r2SCAN+rVV10 and r2SCAN gives HgP2 in R3m a strongest infrared line of 25 cm-1, a strongest infrared line's intensity of 2.24 km/mol, a total infrared intensity of 5.30 km/mol and a highest polar longitudinal frequency of 539 cm-1.
r2SCAN+rVV10 and r2SCAN gives Cu2SO4 in Fddd a strongest infrared line of 1084 cm-1, a strongest infrared line's intensity of 1345 km/mol, a total infrared intensity of 3628 km/mol and a highest polar longitudinal frequency of 1184 cm-1.
r2SCAN+U+rVV10 and HSE06 predicts that NH₄Fe(HCO₂)Cl₂ in C2/c has a strongest infrared line of 3182 cm-1, a strongest infrared line's intensity of 1627 km/mol, a total infrared intensity of 7468 km/mol and a highest polar longitudinal frequency of 3404 cm-1.
r2SCAN+rVV10 and r2SCAN predicts that P₂Se₃ in P2₁/c has a strongest infrared line of 297 cm-1, a strongest infrared line's intensity of 185 km/mol, a total infrared intensity of 581 km/mol and a highest polar longitudinal frequency of 397 cm-1.
r2SCAN predicts that Ba2As2TeO9 in P-1 has a strongest infrared line of 671 cm-1, a strongest infrared line's intensity of 1116 km/mol, a total infrared intensity of 8828 km/mol and a highest polar longitudinal frequency of 917 cm-1.
r2SCAN gives Mg2GeSiN4 in Pmn21 a strongest infrared line of 696 cm-1, a strongest infrared line's intensity of 1269 km/mol, a total infrared intensity of 7710 km/mol and a highest polar longitudinal frequency of 959 cm-1.
r2SCAN+rVV10 and r2SCAN predicts that BaGaAlSe₄ in P4/nbm has a strongest infrared line of 241 cm-1, a strongest infrared line's intensity of 561 km/mol, a total infrared intensity of 1569 km/mol and a highest polar longitudinal frequency of 411 cm-1.
r2SCAN+U and HSE06 gives MgMnVF₆ in P4₂nm a strongest infrared line of 435 cm-1, a strongest infrared line's intensity of 758 km/mol, a total infrared intensity of 2250 km/mol and a highest polar longitudinal frequency of 565 cm-1.
r2SCAN and HSE06 predicts that Mg₆MnSe₈ in Fm3̄m has a strongest infrared line of 210 cm-1, a strongest infrared line's intensity of 3740 km/mol, a total infrared intensity of 6019 km/mol and a highest polar longitudinal frequency of 306 cm-1.
r2SCAN predicts that Ag2CdZn3Ga2S8 in P1 has a strongest infrared line of 286 cm-1, a strongest infrared line's intensity of 479 km/mol, a total infrared intensity of 4285 km/mol and a highest polar longitudinal frequency of 381 cm-1.
r2SCAN gives Ba3B2N4 in P212121 a strongest infrared line of 1682 cm-1, a strongest infrared line's intensity of 1660 km/mol, a total infrared intensity of 7154 km/mol and a highest polar longitudinal frequency of 1749 cm-1.
r2SCAN+rVV10 and r2SCAN gives ZnBeTe₂ in Cm a strongest infrared line of 404 cm-1, a strongest infrared line's intensity of 286 km/mol, a total infrared intensity of 1035 km/mol and a highest polar longitudinal frequency of 482 cm-1.
r2SCAN gives Ca2Mg2As3 in C2/m a strongest infrared line of 185 cm-1, a strongest infrared line's intensity of 442 km/mol, a total infrared intensity of 2456 km/mol and a highest polar longitudinal frequency of 327 cm-1.
r2SCAN predicts that In6MoO12 in R-3 has a strongest infrared line of 288 cm-1, a strongest infrared line's intensity of 4952 km/mol, a total infrared intensity of 21068 km/mol and a highest polar longitudinal frequency of 695 cm-1.
r2SCAN+rVV10 and r2SCAN gives Ba₃SbBO₃ in P6₃/mmc a strongest infrared line of 1189 cm-1, a strongest infrared line's intensity of 3644 km/mol, a total infrared intensity of 5861 km/mol and a highest polar longitudinal frequency of 1230 cm-1.
r2SCAN+U and HSE06 predicts that NaNiH₃ in Pm3̄m has a strongest infrared line of 1427 cm-1, a strongest infrared line's intensity of 4438 km/mol, a total infrared intensity of 5585 km/mol and a highest polar longitudinal frequency of 1526 cm-1.
r2SCAN predicts that Cu2ZnSiSe4 in Pmn21 has a strongest infrared line of 387 cm-1, a strongest infrared line's intensity of 338 km/mol, a total infrared intensity of 1377 km/mol and a highest polar longitudinal frequency of 425 cm-1.
r2SCAN predicts that Ca₂GaRhO₅ in Cmc2₁ has a strongest infrared line of 439 cm-1, a strongest infrared line's intensity of 1204 km/mol, a total infrared intensity of 5995 km/mol and a highest polar longitudinal frequency of 700 cm-1.
r2SCAN+rVV10 and r2SCAN predicts that WTeSe in P6̄m2 has a strongest infrared line of 202 cm-1, a strongest infrared line's intensity of 63.4 km/mol, a total infrared intensity of 82.3 km/mol and a highest polar longitudinal frequency of 297 cm-1.
r2SCAN predicts that ScVCo2Sb2 in Pmn21 has a strongest infrared line of 275 cm-1, a strongest infrared line's intensity of 636 km/mol, a total infrared intensity of 3854 km/mol and a highest polar longitudinal frequency of 336 cm-1.
r2SCAN+rVV10 and r2SCAN predicts that InGaSe₃ in Cmc2₁ has a strongest infrared line of 173 cm-1, a strongest infrared line's intensity of 227 km/mol, a total infrared intensity of 1094 km/mol and a highest polar longitudinal frequency of 293 cm-1.
r2SCAN predicts that ullmannite-type BiIrTe has a strongest infrared line of 182 cm-1, a strongest infrared line's intensity of 312 km/mol, a total infrared intensity of 634 km/mol and a highest polar longitudinal frequency of 192 cm-1.
r2SCAN+rVV10 and r2SCAN gives spinel Tm₂MgSe₄ a strongest infrared line of 133 cm-1, a strongest infrared line's intensity of 971 km/mol, a total infrared intensity of 1997 km/mol and a highest polar longitudinal frequency of 293 cm-1.
r2SCAN predicts that BaMgH4 in Cmcm has a strongest infrared line of 625 cm-1, a strongest infrared line's intensity of 2954 km/mol, a total infrared intensity of 13071 km/mol and a highest polar longitudinal frequency of 1488 cm-1.
r2SCAN+U and HSE06 gives Sc4V2O9 in P-3c1 a strongest infrared line of 429 cm-1, a strongest infrared line's intensity of 3381 km/mol, a total infrared intensity of 17721 km/mol and a highest polar longitudinal frequency of 746 cm-1.
r2SCAN predicts that Bi4MgO8 in P1 has a strongest infrared line of 319 cm-1, a strongest infrared line's intensity of 1269 km/mol, a total infrared intensity of 12758 km/mol and a highest polar longitudinal frequency of 646 cm-1.
r2SCAN+rVV10 and r2SCAN gives Sr₄GeSe₅ in I4 a strongest infrared line of 18 cm-1, a strongest infrared line's intensity of 731 km/mol, a total infrared intensity of 2410 km/mol and a highest polar longitudinal frequency of 220 cm-1.
r2SCAN and HSE06 predicts that Sr₂GdCu₂GaO₇ in Ima2 has a strongest infrared line of 346 cm-1, a strongest infrared line's intensity of 809 km/mol, a total infrared intensity of 8049 km/mol and a highest polar longitudinal frequency of 714 cm-1.
r2SCAN predicts that Ag2GeS3 in Cc has a strongest infrared line of 413 cm-1, a strongest infrared line's intensity of 295 km/mol, a total infrared intensity of 1480 km/mol and a highest polar longitudinal frequency of 434 cm-1.
r2SCAN+U+rVV10 and HSE06 predicts that MnF₄ in P2₁/c has a strongest infrared line of 525 cm-1, a strongest infrared line's intensity of 247 km/mol, a total infrared intensity of 1618 km/mol and a highest polar longitudinal frequency of 802 cm-1.
r2SCAN and HSE06 gives YGaIrO6 in P-31c a strongest infrared line of 479 cm-1, a strongest infrared line's intensity of 3284 km/mol, a total infrared intensity of 10387 km/mol and a highest polar longitudinal frequency of 734 cm-1.
r2SCAN+rVV10 and r2SCAN gives Bi₃SbTe₆ in R3̄m a strongest infrared line of 70 cm-1, a strongest infrared line's intensity of 3069 km/mol, a total infrared intensity of 5649 km/mol and a highest polar longitudinal frequency of 150 cm-1.